At the RPBE ΔSCF on r²SCAN+rVV10 geometries level, a surface Ru atom (bonded to 9 Ru, and to C and Co of the adsorbate; level with the adsorbate-free surface's top heavy atom) beside intact adsorbed Co(CO)3(NO) on clean Ru(0001) surface (coverage = 0.99/nm2) (remark: its lab check passed, but had no case like this; partly dissociated, with a bond stretched by over 18%) shows a core-level Ru 3d5/2 binding energy (from the Fermi level, calibrated to one measured line) of 279.72 eV and a core-level Ru 3d5/2 binding-energy shift (relative to the substrate's own line) of -0.28 eV.